Calculated properties

Crystal, Space group, System, Functional, Remark, Log10 of the diffusivity in m²/s (100 °C), Log10 of the diffusivity in m²/s (400 °C), Log10 of the diffusivity in m²/s (800 °C), Activation energy of diffusion (Arrhenius slope at 400 °C) [eV], Log10 of the diffusion prefactor D0 in m²/s (400 °C)
tetragonal dititanium nitride, P4_2/mnm, "argon interstitial migration, in the slowest direction, within the (001) plane", r²SCAN+rVV10 + harmonic transition-state theory on rescaled r²SCAN geometries and vibrations, "not checked against measurements; one saddle of the network is mostly a move of host atoms, with an assumed prefactor; in at least one functional the barrier is too small to resolve; rough, as the barrier is comparable to kT", -41.7, -26.1, -18.9, 2.59, -6.7
hexagonal vanadium disilicide, P6_222, "boron interstitial migration, in the slowest direction, within the (001) plane", r²SCAN + harmonic transition-state theory, "not checked against measurements; most of the impurity would be trapped at vacancies, so a measured diffusivity would be lower; reaching this path from the most stable site may cost more", -38.7, -24.1, -17.3, 2.43, -5.9